Calculated properties

Q: What does PBEsol give for CaCr2O4 in Fd-3m?
A: The total magnetic moment per atom is 0.86 μ_B/atom.

Q: What does LDA give for a (112̄0) slab of GaBN₂ in #156 (4.3 Å thick film) (remark: doubtful: it includes the strain energy of another functional's geometry)?
A: The surface energy per unit area is 1.30 J m⁻².

Task: estimate the GFN1-xTB (tight binding) result for ordered Si₀.₆₂₅Ge₀.₃₇₅ in #215.
Answer: shear modulus (VRH average) 41.16 GPa, Hill-averaged Young's modulus 105.2 GPa, elastic modulus C11 119.3 GPa, elastic modulus C12 58.94 GPa, elastic modulus C44 50.68 GPa and VRH Poisson's ratio 0.278

Q: What does PBE+D3(BJ) give for an atomically thin sheet of TaNI in #156 (2-layer-thick film)?
A: The avg. NN distance rNN is 2.358 angstrom, the vertical distance between the top and bottom atoms is 20.49 angstrom and the average interlayer spacing is 11.46 angstrom.

Q: What does PBEsol give for ordered CdS₀.₈Te₀.₂ in #160?
A: The B0 is 56 GPa.

Q: What does rev-vdW-DF2 give for an atomically thin sheet of Hf₃S₂Se₂Te₂ in #12 (number of layers: 1) (remark: doubtful: the average over energy may be far from the value at the Fermi level itself, and can even change the other way)?
A: The density of states within about 0.2 eV of the Fermi energy is 0.094 states/eV per atom.

Q: What does PBE+D3 give for a (112̄0) slab of ZnCdMgTe₃ in #156 (6.8 Å thick film)?
A: The ionisation energy is 5.41 eV.

Q: What does LDA give for a (112̄0) slab of ZnGeN₂ (zinc germanium nitride) in #160 (8.1 Å thick film)?
A: The electron affinity χ is 5.37 eV.

Task: estimate the PBEsol result for MoAsP in #8.
Answer: calculated band-gap energy 0.00 eV

Q: What does PBEsol give for a (0001) slab of Si₃As₃N in #176 (7.7 Å thick film)?
A: The ionisation energy is 4.73 eV.

Q: What does PBE+D3 give for a sheet of CdCl2 in R-3m (1 layer)?
A: The ionisation energy is 7.95 eV.

Task: estimate the PBE result for Zn₃Mn in #194.
Answer: total magnetic moment per atom 0.79 μ_B/atom